First-principles data

Q: What does r2SCAN+rVV10 give for a C atom (in C6H18ClGaSbSi2; bonded to 3 H and Si; one of 6 alike) of the adsorbed product of the step O-GaCl2* + Sb(SiMe3)3 → O-GaCl(Sb(SiMe3)2)* + SiMe3Cl (earlier: GaCl3 monomer binds at O-H and loses Cl as HCl) on α-cristobalite SiO2(101) surface with 4.9 single silanol groups per nm² (surface coverage 0.61 nm⁻²) (remark: the product may have lower forms)?
A: The bond length C-H is 1.09 Å, the bond length C-Si is 1.87 Å and the height above the adsorbate-free surface's top heavy atom is 3.9 Å.